{"compound": "O vacancy in an orthorhombic-phase Hf0.5Zr0.5O2 stack with TiN(111) top and bottom electrodes and an additional 5.6 O atoms/nm²", "system": "8.9 Å from the electrode's outer plane at interface 1, in the orthorhombic Hf0.5Zr0.5O2, at a site bonded to 2 Hf + 2 Zr, 6.3×10¹³ per cm²", "method": "hybrid DFT (HSE06)", "remark": "one site in one model; includes a false magnetism of the electrode; not checked against measurements", "formation energy at the Fermi energy of the electrode, using the O2 molecule as the chemical potential reference [eV]": 6.13, "scavenging energy for moving this site's O to an interstitial site inside the electrode (negative = favourable) [eV]": 7.21, "scavenging energy for moving this site's O into an existing N vacancy in the electrode (negative = favourable) [eV]": 1.68, "energy cost of taking O from this site to the nearer interface (negative = energy gain) [eV]": 1.74}
{"compound": "La_Hf substitution in the TiN(001)/amorphous HfO2/TiN(001) sandwich containing 5.2 extra O per nm²", "system": "5.8 Å from the electrode's outer plane at interface 1, in the amorphous HfO2, at a site bonded to 7 O, 8.6×10¹³ per cm²", "method": "hybrid DFT (HSE06)", "remark": "one site in one model; includes a wider rearrangement of the stack; a hybrid's energy for a metal is a doubtful reference; not checked against measurements", "E^f(EF = EF,electrode) with μ_La from dhcp La and μ_Hf from hcp Hf [eV]": 1.73}
{"compound": "O substituting for N in a stack of amorphous ZrO2 sandwiched between TiN(001) electrodes, with 5.2 nm⁻² of excess O", "system": "4.3 Å inside the electrode from interface 1, at a site bonded to 6 Ti, 8.6×10¹³ per cm²", "method": "DFT (r2SCAN)", "remark": "one site in one model; not checked against measurements", "formation energy with the electron reservoir at the electrode Fermi level and O2 and N2 molecules as the atomic reservoirs [eV]": -1.55}
{"compound": "interstitial O in a stack of monoclinic HfO2(010) between W(110) electrodes", "system": "1.7 Å from the electrode's outer plane at interface 1, 9.4×10¹³ per cm²", "method": "LAK", "remark": "one site in one model; not checked against measurements", "formation energy at the Fermi energy of the electrode, using the O2 molecule as the chemical potential reference [eV]": -4.87}
{"compound": "La-for-Al substitution in the Mo(110)/a-Al2O3/Mo(110) stack (excess O: 6.2 nm⁻²)", "system": "9.1 Å from the electrode's outer plane at interface 2, in the amorphous Al2O3, at a site bonded to 4 O, 8.9×10¹³ per cm²", "method": "hybrid DFT (HSE06)", "remark": "one site in one model; the defect moves or rebonds away from this site; includes a wider rearrangement of the stack; a hybrid's energy for a metal is a doubtful reference; not checked against measurements", "formation energy at the electrode's Fermi level (against double hcp La and fcc Al) [eV]": 1.27}
{"compound": "C-substituted O site in an a-HfO2 layer stack contacted by TaN(001) electrodes", "system": "2.1 Å from the electrode's outer plane at interface 1, at a site bonded to 3 Hf + 1 Ta, 8.0×10¹³ per cm²", "method": "hybrid DFT (HSE06)", "remark": "one site in one model; not checked against measurements", "formation energy at the electrode Fermi level, referenced to graphite and molecular O2 [eV]": 4.93}